Compound  Space group  Method  Result
BaSrSn  F-43m, #216  HSE  calculated lowest direct bandgap 0.71 eV; calculated band gap with SOC 0.66 eV; calculated min. direct gap (incl. SOC) 0.66 eV
La6ScGe2S14  P3, #143  r²SCAN  La 5d electron count per atom (filled states) 1.7; La 4f electron count per atom (filled states) 0.2; lanthanum 4f band centre (filled states only, Fermi level at zero) -3.57 eV; Sc 3d electron count per atom (filled states) 1.6; Ge 4s electron count per atom (filled states) 1.2; germanium 4s band centre (filled states only, Fermi level at zero) -11.50 eV
V6O5F19  Cm, #8  r2SCAN+U+rVV10  average Bader volume per V atom 6.4 Å³; average Bader volume per O atom 13.4 Å³; average Bader volume per F atom 13.2 Å³
Ni2O(BO3)  Pnma, #62  r2SCAN+U  energy above the convex hull 10 meV/atom; density ρ 5.01 g/cm3
Ca3BiP  C2/m, #12  r2SCAN+rVV10  c-axis electron effective mass 0.67 m₀; electron m* (∥ b) 0.74 m₀; me* (⊥ bc) 5.3 m₀
Li4InTcO6  C2, #5  r²SCAN  Tc magnetic moment 1.12 μ_B
LaRhTe  P63/mmc, #194  r²SCAN  mean Bader effective charge QB of La 1.59 e; mean Bader effective charge QB of Rh -0.88 e; mean Bader effective charge QB of Te -0.70 e
TlLaSe2  R-3m, #166  r2SCAN + spin-orbit coupling  VB spin splitting 0.00 meV; valence-band linear Rashba/Dresselhaus spin-splitting coefficient 0.00 eV Å; spin-splitting energy ΔE (CB) 0.00 meV; conduction-band spin-splitting coefficient α 0.00 eV Å